Calculated properties

When Sc3FeAg2 in Cmmm is calculated with DFT-PBEsol, the E_form is -0.24 eV per atom.
We ran DD-r2SCANH on a neutral Te antisite on the Se site (TeSe) in Fr3TeSe in P-6 (30-atom cell) and found that its calculated widest gap in the density of states around E_F is 2.617 eV and its calculated energy gap between occupied and unoccupied states is 2.617 eV.
When a neutral Mg vacancy (10-fold site) in Mg9LaSc2 in C2/m (36-atom cell) is calculated with DFT-PBEsol, the DOS near E_F (about ±0.4 eV) is 0.951 states/eV per atom.
When the (100) ordered Mg0.4Zn0.6Te surface in I-4m2 (4.4 Å film) is calculated with hybrid DFT (HSE06), the calculated direct band gap is 3.231 eV.
We ran hybrid DFT (HSE06) on the (10-10) Ti2Rh3Cu surface in P-3m1 (3.7 Å film) and found that its calculated E_gap is 0.00 eV.
When the (100) surface of Nb2Fe in I4/mmm (4.7 Å film) is calculated with N12, the total magnetic moment per atom is 0.48 μB/atom.
When a Te substitutional on Sb (TeSb) (site 1 of 3) in ordered InP0.625Sb0.375 in Pm (1 in 6) is calculated with DFT (r2SCAN), the a-axis lattice constant is 8.744 Å, the b lattice parameter is 4.368 Å, the c lattice constant is 12.32 Å, the mean dopant-site bond length (CN = 4) is 2.884 Å and the ΔV/V (per-atom volumes) is 1.008 %.
When a neutral Zr antisite on the vanadium site (Zr_V) in ZrVRh6 in P4/mmm (32-atom cell) is calculated with DFT-PBEsol, the DOS near E_F (about ±0.4 eV) is 0.784 states/eV per atom.
We ran r2SCAN+SOC on a neutral H interstitial in TiNb3C2N2 in R3m (32-atom cell) and found that its DOS near E_F (about ±0.4 eV) is 0.296 states/eV per atom.
When MgIrGe in P4/nmm is calculated with TM, the DOS near E_F (about ±0.2 eV) is 0.411 states/eV per atom.
We ran hybrid DFT (HSE06) on Nb4BSi in P4/mcc and found that its calculated E_gap is 0.00 eV.
When a neutral Mg antisite on the In site (MgIn) (8-fold site) in Mg2RhIn3 in Pmma (24-atom cell, from the pure elements) is calculated with rev-vdW-DF2 (remark: doubtful: it includes the strain energy of another functional's geometry), the ΔE_f is 0.15 eV.
We ran r2SCAN+D3(BJ) on ordered ReS1.5Se0.5 in P-1 and found that its electron effective mass is 0.61 m₀.
We ran BEEF-vdW on an Au substitutional on Pt (AuPt) in L12 PtNi3 in Pm-3m (1 in 8) (remark: doubtful: it includes the strain energy of another functional's geometry) and found that its substitutional energy is 0.61 eV.
When the (010) face of calcium magnesium tungstate (Ca2MgWO6) in P21/c (11.1 Å film) is calculated with hybrid DFT (HSE06), the average nearest-neighbor distance is 1.958 Å, the slab thickness d between the centres of the outermost atoms is 10.44 Å and the shortest interatomic distance is 1.787 Å.
When a 2D sheet of TeAsCl in P3m1 (1 layer) is calculated with r2SCAN+D3(BJ), the calculated direct band gap is 2.290 eV.